First-principles data

The (110) facet of Au4Ag in C2/m (3.4 Å film) was studied in r²SCAN+SOC (remark: doubtful), where its mean density of states in a window of roughly ±0.2 eV centred on E_F equals 0.388 states/eV per atom.

A (110)-cut slab of CaPtZn3 (about 10 Å thick ({112} on the underlying tetragonal axes), with Ba for the outermost Ca) was studied in r2SCAN (remark: doubtful), where its mean density of states in a window of roughly ±0.2 eV centred on E_F equals 0.398 states/eV per atom.

Within r2SCAN, the (001) facet of HfVGe in P4/nmm (21.6 Å film) is found to have a mean density of states in a window of roughly ±0.2 eV centred on E_F of 0.697 states/eV per atom.

The (001) surface of MoCo8 in I4/mmm (7.0 Å film) was studied in r2SCAN (remark: doubtful), where its mean density of states in a window of roughly ±0.2 eV centred on E_F equals 0.854 states/eV per atom, its near-E_F spin polarization equals -35.86 % and its largest atomic spin magnetic moment equals 1.947 μ_B.

Within HSE06, In2Sn5 in Immm is found to have a mean density of states in a window of roughly ±0.2 eV centred on E_F of 0.464 states/eV per atom.

The (110) facet of half-Heusler MgPdSb in F-43m (15.5 Å film) was studied in rMGGAC (remark: doubtful), where its mean density of states in a window of roughly ±0.2 eV centred on E_F equals 0.408 states/eV per atom.

The (110) surface of Ti3MoCu2 in P4/mmm (8.9 Å film) was studied in SG4, where its mean density of states in a window of roughly ±0.2 eV centred on E_F equals 1.211 states/eV per atom.

The (101) facet of ScAgAs2 in P4/nmm (10.7 Å film) was studied in LDA, where its mean density of states in a window of roughly ±0.2 eV centred on E_F equals 0.347 states/eV per atom.

Within r2SCAN, the (100) facet of Au2Ag in Cmcm (4.1 Å film) (remark: doubtful) is found to have a mean density of states in a window of roughly ±0.2 eV centred on E_F of 0.271 states/eV per atom.

The (11-20) facet of Mg4Au3Cu in R-3m (9.1 Å film) was studied in HSE06, where its mean density of states in a window of roughly ±0.2 eV centred on E_F equals 0.310 states/eV per atom.

A (0001)-cut slab of Co2AlGe2 (about 9 Å thick (on the ordered crystal's own axes), with Si for the outermost Ge) was studied in SCAN+rVV10, where its mean density of states in a window of roughly ±0.2 eV centred on E_F equals 0.297 states/eV per atom.

A two-dimensional (2D) nanosheet of Hf2STe3 in C2/m (1 layer) was studied in rVV10, where its mean density of states in a window of roughly ±0.2 eV centred on E_F equals 0.208 states/eV per atom.

The (11-20) facet of MnFe2Ni in R-3m (3.6 Å film) was studied in PBEsol (remark: doubtful), where its mean density of states in a window of roughly ±0.2 eV centred on E_F equals 1.010 states/eV per atom, its near-E_F spin polarization equals -46.19 % and its largest atomic spin magnetic moment equals 3.511 μ_B.

Within HISS, the (10-10) facet of SrAgCu2Sb2 in P-3m1 (3.8 Å film) is found to have a mean density of states in a window of roughly ±0.2 eV centred on E_F of 0.326 states/eV per atom.

The (110) facet of RhInBi in F-43m (6.8 Å film) was studied in HSE06, where its mean density of states in a window of roughly ±0.2 eV centred on E_F equals 0.523 states/eV per atom.

Within HSE06, the (100) facet of ScAl2Si in I-4m2 (9.7 Å film) is found to have a mean density of states in a window of roughly ±0.2 eV centred on E_F of 0.365 states/eV per atom.